{"formula": "Cd(HCO2)(OH)", "sg": "Pmn21", "xc": "HSE", "theoretical band gap [eV]": 4.88}
{"formula": "CsClF", "sg": "I4/mmm, no. 139", "xc": "DD-r²SCANH with spin-orbit coupling", "theoretical band gap [eV]": 6.95}
{"formula": "TlMgF3", "sg": "Pm-3m", "xc": "r²SCAN+rVV10", "theoretical band gap [eV]": 4.57}
{"formula": "SrCuN", "sg": "P42/mmc, no. 131", "xc": "r²SCAN", "theoretical band gap [eV]": 0.00}
{"formula": "YZn12", "sg": "I4/mmm", "xc": "GGA-PBE", "theoretical band gap [eV]": 0.00}
{"formula": "NaInS2", "sg": "R-3m, no. 166", "xc": "HSE06+D3", "theoretical band gap [eV]": 2.88, "lab value": "band gap 2.3 eV"}
{"formula": "BaSnH", "sg": "P21/m, no. 11", "xc": "r²SCAN", "theoretical band gap [eV]": 0.17}
{"formula": "KPt2S3", "sg": "R-3m, no. 166", "xc": "HSE", "theoretical band gap [eV]": 2.12}
{"formula": "Tl4SeCl2", "sg": "I-42d", "xc": "DD-r²SCANH with spin-orbit coupling", "theoretical band gap [eV]": 1.74}
{"formula": "LaBiGeO5", "sg": "Cc, no. 9", "xc": "HSE", "theoretical band gap [eV]": 3.43}
{"formula": "NaTaO2", "sg": "P63/mmc, no. 194", "xc": "HSE", "theoretical band gap [eV]": 2.31}
{"formula": "ordered SiTe0.5S1.5", "sg": "C2, no. 5", "xc": "HSE", "theoretical band gap [eV]": 3.06}